| formula | space group | system | functional | remark | result |
|---|---|---|---|---|---|
| gaseous Al(iBu)3 | - | name: triisobutylaluminium (TIBA) | binary-encounter-Bethe (BEB) theory on G0W0 levels//ωB97X-D3(BJ) | not checked against measurements | total electron-impact ionization cross section Q_ion(70 eV) 39.6 Å²; total electron-impact ionization cross section Q_ion(100 eV) 38.1 Å²; total electron-impact ionization cross section Q_ion(200 eV) 29.5 Å²; total electron-impact ionization cross section Q_ion(500 eV) 17.0 Å²; total electron-impact ionization cross section Q_ion(1000 eV) 10.2 Å² |
| CH₃CH(CH₃)OH on CH₂CHCH₂-precovered Rh(111) (3.0 CH₂CHCH₂/nm²) | - | surface cell area 1.01 nm² | optB88-vdW//rev-vdW-DF2 | the same calculation in rev-vdW-DF2 missed its lab check on clean surfaces; it binds differently on the clean surface | change in adsorption energy relative to the clean surface (positive = weaker binding) 0.10 eV |
| In-Ga-Zn oxide (amorphous, 5:1:3 metal atomic ratio) | - | O atom (bonded to 2 In and 2 Zn; 3.68 Å from the defect) (the higher in coupling of 2 such) at interstitial H (charge -1; as a hydroxyl; nearest metals Zn at 2.5 Å, Zn at 2.8 Å, In at 2.8 Å, In at 2.8 Å and Zn at 2.8 Å) | r2SCAN | such values missed their lab check; a learned potential made the glass; it may ionize in a larger cell; metals trap two of the electrons, and in HSE06 such forms are almost never as stable as charge +1; includes a lasting rearrangement of the glass; the sign means little, as η is near 1 | ¹⁷O quadrupolar coupling constant C_Q 2.41 MHz; quadrupolar asymmetry parameter η_Q 0.91 |
| cubic SiC | #216 | vacant C site at the Si-core 30° Shockley partial dislocation, Burgers vector 1/6⟨112⟩, line along ⟨110⟩, glide plane (111), core structure: glide set, with its core atoms paired along the line, one defect per 12.3 Å of line | HSE06 on r2SCAN geometries | the same calculation in r2SCAN missed its lab check in Si | dislocation binding energy with the Fermi level at the middle of the band gap, positive if attractive, defect charge +2 in the bulk and +1 at the dislocation core 1.03 eV; dislocation binding energy of the defect with charge +2, positive if attractive 0.95 eV; dislocation binding energy of the defect with charge +1, positive if attractive 1.67 eV; dislocation binding energy of the defect with charge 0, positive if attractive 2.32 eV |
| sapphire (Al₂O₃) | - | Pt atom occupying an Al lattice site (Pt_Al), charge -1, spin 1, about C3 symmetry, nucleus: Al with 6 O at 1.81 to 1.99 Å, 3.59 Å from the atom with the most spin, mean of 3 alike | PBEsol on HSE06 geometries | the isotropic part lacks core polarization | isotropic ²⁷Al HFCC 2.50 MHz; axial part b of the aluminum-27 hyperfine interaction (A∥ = A_iso + 2b) 0.52 MHz |
| Σ7(321)[1̄11] symmetric tilt GB of CsCl-type RuAl with Ti replacing Ru | - | 1.0 solute atoms/nm² | RPBE | not checked against measurements | segregation energy at the most favourable site relative to the corresponding bulk RuAl site, negative if bound -0.60 eV |
| 2×2 Al-adatom reconstruction of clean AlN(0001) | - | neutral As atom on N's site, 1.00 nm² supercell | r2SCAN+rVV10 | this method missed its lab check; includes a rearrangement of the surface | segregation energy from the sixth atomic layer to the second atomic layer (negative if favourable) -2.88 eV; segregation energy from the sixth atomic layer to the fourth atomic layer (negative if favourable) -0.73 eV |
| rhombohedral LaAlO₃ | - | Zn at an interstitial site (Znᵢ) | HSE06 | - | shortest Zn–O bond length, q = +2 1.92 Å; shortest Zn–O bond length, q = +1 1.97 Å; shortest Zn–O bond length, q = 0 2.02 Å; shortest Zn–O bond length, q = -1 2.15 Å |
| HCl adsorbate on the IrAl(110) slab with mixed Al–Ir termination and a pre-existing Cl adlayer of 7.8 atoms/nm² | - | surface cell area 1.02 nm² | rev-vdW-DF2 | this method missed its lab check on clean surfaces | energy of adsorption (negative = exothermic) -0.16 eV; change in adsorption energy relative to the clean surface (positive = weaker binding) 0.11 eV |
| a Si vacancy near the interface of Si2N2O on Si(001) | - | 3.5 Å into the Si from interface 1, at a site bonded to 4 Si | r2SCAN | one site in one model; a nearby site is lower; a lower state of another sort isn't counted; a broken-symmetry spin state; the same calculation in HSE06 missed its lab check | spacing of the (q/q−1) and (q+1/q) charge transition levels, U_eff = ε(q/q−1) − ε(q+1/q), at q = +1 0.21 eV; spacing of the (q/q−1) and (q+1/q) charge transition levels, U_eff = ε(q/q−1) − ε(q+1/q), at q = 0 0.65 eV; spacing of the (q/q−1) and (q+1/q) charge transition levels, U_eff = ε(q/q−1) − ε(q+1/q), at q = -1 0.33 eV; spacing of the (q/q−1) and (q+1/q) charge transition levels, U_eff = ε(q/q−1) − ε(q+1/q), at q = -2 0.28 eV |
| amorphous-phase Ta₂O₅ | - | one Ne atom, at one cell's bottleneck, in a ring of 5 Ta and 5 O atoms, centred 1.82 Å from the nearest atom of the undisturbed glass, closest contact Ne to O 2.48 Å | transition-state theory on r2SCAN+rVV10 | not checked against measurements; a learned potential made the glass; the top is approximate, as no saddle converged; uncertain by an order of magnitude or more; a real film may be far more permeable | base-10 logarithm of the gas permeability of that cell in mol/(m·s·Pa) at 25 °C in the dilute limit -21.3; base-10 logarithm of the gas permeability of that cell in mol/(m·s·Pa) at 200 °C in the dilute limit -18.6; base-10 logarithm of the gas permeability of that cell in mol/(m·s·Pa) at 400 °C in the dilute limit -17.1 |
| clean (0001) surface of cobalt | - | surface Co atom (bonded to 9 Co, and to O of the adsorbate; 0.1 Å above the adsorbate-free surface's top heavy atom) beside reacted WOCl4 (split into Cl3OW (on Co) and Cl (on Co)), adsorption density 1.19 nm⁻² | RPBE ΔSCF on r2SCAN+rVV10 geometries | its lab check passed, but had no case like this; its calibration, in a metal, may not carry over; other products may be lower; about the mean of a spin-split line | binding energy of the Co 2p3/2 photoemission line (zero at the Fermi level, calibrated using one measured line) 778.19 eV |
| In-Ga-Zn oxide (amorphous, 4:1:1 metal atomic ratio) | - | O atom (bonded to 4 In; 2.58 Å from the defect) at an O vacancy holding one H (charge +1; as H on metal; the missing O was bonded to 4 In; nearest metals In at 2.1 Å, In at 2.2 Å, In at 2.3 Å, In at 2.8 Å and In at 3.8 Å) | r2SCAN | not checked against measurements; a learned potential made the glass; without the cell's charged background, about 0.2 eV higher per unit of positive charge; with the core hole its sign may differ | initial-state ΔBE(O 1s) vs. the O mean in the defect-free film 0.31 eV; O 1s binding energy shift without final-state effects, relative to the same atom in the absence of the defect 0.32 eV |
| aqueous cleavage of the Ge-Si bond of GeH2-Si on an edge of a ten-atom cage cut from silicon and capped with H, as on a (100) face, with Si elsewhere (a cluster model of SiGe) by OH⁻ | - | microsolvated by 3 additional H2O, c(etchant) = 1 mol/L, direct path without an adduct | r2SCAN-D4/SMD//B3LYP-D4 | this method missed its lab check; ωB97M-V's barriers for Ge and SiGe are far above those from measured etch rates | effective activation Gibbs energy at 25 °C (maximum rise above the lowest preceding minimum, reactants included) 103.2 kJ/mol; common logarithm of the transition-state theory (TST) rate per bond per second in 1 molar etchant at 25 °C -5.3 |
| ferroelectric orthorhombic HfO₂ | - | defect pair of a Si atom occupying a Hf lattice site and an O monovacancy (Si_Hf–V_O), charge +1, spin 1/2, on the O site with 4 Hf at a mean 2.18 Å, about C1 symmetry, nucleus: Si with 5 O at 1.74 to 1.86 Å, part of the defect, 3.77 Å from the atom with the most spin | r2SCAN on HSE06 geometries | the electron may be partly the host's own | Voronoi spin population of the atom 0.001 electrons |
| pristine (010) facet of Pnma NiSi (smallest lattice constant b) | - | O atom (bonded to C and Si; one of 2 alike) of intact adsorbed Si(OEt)4, adsorption density 0.44 nm⁻² | PBEsol ΔSCF on r2SCAN+rVV10 geometries | not checked against measurements; the thin slab distorts; the surface is metastable, as it has a lower form | core-level O 1s binding-energy shift (relative to O bonded to C and Si in gaseous Si(OEt)4, after adding the adsorbate-free surface's work function) 0.87 eV |
| the transition state in the aqueous cleavage of the Si-H bond of SiH(CH3)2-H (a cluster model of hydrogen-rich SiC or SiCO) by HF | - | 3 further explicit waters, etchant at 1 mol/L, direct path with no adduct; at this point: Si-F forms, Si-H breaks and 4 H transfers | B3LYP-D4/C-PCM | - | internuclear distance of the scissile Si–H bond to the leaving group 1.633 Å; abs(ν_imag) 454 cm-1; Si-F distance (forming bond) 1.888 Å; angle between the forming bond and the leaving-group bond 171 degrees |
| β-ZrF4(100) with one added ZrF4 unit | - | reaction Zr* + THF(g) → Zr(THF)* at the added Zr atom (originally bonded to 6 F), 1.54 nm² cell | r2SCAN+rVV10 | not checked against measurements | ligand-uptake reaction energy -1.55 eV |
| clean TiN(100) | - | C atom (in C4H10O3P; bonded to 2 H, C and P) of reacted BuPO3H2 (split into C4H10O3P (on Ti) and H (on Ti)), adsorption density 0.56 nm⁻² | r2SCAN on r2SCAN+rVV10 geometries | other products may be lower | net Bader charge of the carbon atom in the ground state -0.59 e |
| first intermediate in the aqueous cleavage of the Si-O bond of Si(OH)F2-OH by water | - | 3 further explicit waters, in pure water, associative path; at this point: adduct | B3LYP-D4/C-PCM | - | internuclear distance of the scissile Si–O bond to the leaving group 1.655 Å |
| clean (111) surface of aluminum | - | surface Al atom (bonded to 8 Al, and to C of the adsorbate; 0.1 Å above the adsorbate-free surface's top heavy atom; one of 2 alike) beside reacted W(CO)6 (split into C6O5W (on Al) and O (on Al)), adsorption density 0.91 nm⁻² | PBEsol ΔSCF on r2SCAN+rVV10 geometries | its lab check passed, but had no case like this; other products may be lower | binding energy of the Al 2p3/2 photoemission line (zero at the Fermi level, calibrated using one measured line) 72.51 eV; Al 2p3/2 core-level shift with respect to the substrate line -0.13 eV |
| bulk solid FeF₃ | R-3c | etch reaction FeF3(s) + Hhfac(g) → FeF2(hfac)(g) + HF(g) | rev-vdW-DF2//r2SCAN+rVV10 | only r2SCAN+rVV10 has a lab check's verdict | overall reaction energy per atom removed 1.54 eV |
| (101̄0) surface of AlN with one OH group bonded to each outermost aluminum and one hydrogen atom to each outermost nitrogen | - | band of the O-H stretch of weakly hydrogen-bonded OH bonded to Al and Mo (one mode per cell) at the reacting site after the step O-H* + MoO2Cl2 → O-MoO2Cl* + HCl, cell area 0.9 nm² | r2SCAN+rVV10 | the product may have lower forms; rough for a hydrogen-bonded group | anharmonic frequency (Morse estimate) 3500 cm-1 |
| interface-adjacent O interstitial in the Al₂SiO₅/GaN(0001) heterostructure | - | 5.4 Å into the GaN from interface 2, the N face, (000-1), of GaN against Al2SiO5, bonded to 4 Ga at charge +2, bonded to 3 Ga at charge -2 | r2SCAN | one site in one model; includes a wider rearrangement of the stack; the defect moves or rebonds away from this site; the same calculation in HSE06 missed its lab check | spacing of the (q/q−1) and (q+1/q) charge transition levels, U_eff = ε(q/q−1) − ε(q+1/q), at q = +1 0.11 eV; spacing of the (q/q−1) and (q+1/q) charge transition levels, U_eff = ε(q/q−1) − ε(q+1/q), at q = 0 1.67 eV |